First-principles data

RhTiAs(110) in No. 216, 4.1-Å-thick slab
functional: MS2
EA: 3.83 eV